Computed values

## Ta6W5Ru (space group Immm), (001) surface, 20.3 Å film
DFT-HSE06 results
remark: doubtful: it includes the strain energy of another functional's geometry
E_surf: 3.39 J m-2

## tetragonal BaPt2Zn2 (space group I4/mmm), (100) facet, 4.3 Å slab
MACE-MPA-0 (machine-learned potential) results
E_surf: 0.78 J m-2

## trigonal Y2ScN3 (space group P-3m1), (11-20) facet, 10.0 Å slab
DFT-HSE06 results
E_surf: 2.30 J m-2

## orthorhombic CsK2Cl3 (space group Immm), (010) facet, 9.8 Å slab
DFT-HSE06 results
E_surf: 0.09 J m-2

## rhombohedral Ga3AlN4 (space group R3m), (11-20) facet, 7.9 Å slab
SevenNet-l3i5 (machine-learned potential) results
E_surf: 1.81 J m-2

## BaPtIn3 (space group P4/nmm), (100) surface, 4.8 Å film
DFT-HSE06 results
remark: doubtful: it includes the strain energy of another functional's geometry
E_surf: 0.66 J m-2

## trigonal MgCd3STe3 (space group P3m1), (11-20) facet, 11.1 Å slab
DFT-HSE06 results
E_surf: 0.17 J m-2

## rhombohedral SnSi3CGe3 (space group R3m), (11-20) facet, 5.7 Å slab
DFT-r2SCAN results
E_surf: 1.26 J m-2

## BaCuSbSe3 (space group P21/m), (010) surface, 6.2 Å film
DFT-HSE06 results
E_surf: 0.43 J m-2

## tetragonal TaMo2 (space group P4/mmm), (110) facet, 6.7 Å slab
DFT-r2SCAN results
E_surf: 3.13 J m-2

## Cu2In2Sb (space group C2/m), (100) surface, 8.6 Å film
DFT-HSE06 results
remark: doubtful: it includes the strain energy of another functional's geometry
E_surf: 0.48 J m-2

## orthorhombic SrAg2GeS4 (space group I222), (001) facet, 3.8 Å slab
PET-MAD-S 1.6 (machine-learned potential) results
E_surf: 0.43 J m-2

## monoclinic Rb2TaF2Br4 (space group C2/m), (110) facet, 11.9 Å slab
DFT-PBEsol results
E_surf: 0.06 J m-2

## orthorhombic La2Pd2Cu (space group Immm), (100) facet, 6.8 Å slab
DFT-r2SCAN results
E_surf: 1.10 J m-2

## Mg2Ag3In (space group P-3m1), (10-10) surface, 4.1 Å film
DFT-PBEsol results
E_surf: 1.00 J m-2

## tetragonal PdNi2Al3 (space group P4/mmm), (101) facet, 13.8 Å slab
r2SCAN-L results
remark: doubtful: it includes the strain energy of another functional's geometry
E_surf: 1.96 J m-2

## monoclinic Sr3Al2Sn4 (space group C2/m), (010) facet, 6.8 Å slab
MACE-MPA-0 (machine-learned potential) results
E_surf: 0.57 J m-2

## orthorhombic In2PAs (space group Pca2_1), (100) facet, 10.9 Å slab
DFT-PBEsol results
E_surf: 0.52 J m-2

## orthorhombic PtGeTe (space group Pca2_1), (010) facet, 12.6 Å slab
DFT-r2SCAN results
E_surf: 0.58 J m-2

## BaPdZn2 (space group R3m), (11-20) surface, 8.8 Å film
HSE12s results
remark: doubtful: it includes the strain energy of another functional's geometry
E_surf: 0.67 J m-2

## orthorhombic Ga2AsSb (space group Pmn2_1), (100) facet, 10.4 Å slab
DFT-r2SCAN results
E_surf: 0.59 J m-2

## Hf2PdAu3 (space group P4mm), (110) surface, 7.4 Å film
DFT-PBEsol results
E_surf: 1.56 J m-2

## monoclinic B4PAs2Sb (space group Cm), (010) facet, 8.5 Å slab
TPSS results
remark: doubtful: it includes the strain energy of another functional's geometry
E_surf: 1.29 J m-2

## FeCo3Ge (space group Cmcm), (001) surface, 4.0 Å film
DFT-r2SCAN results
E_surf: 1.98 J m-2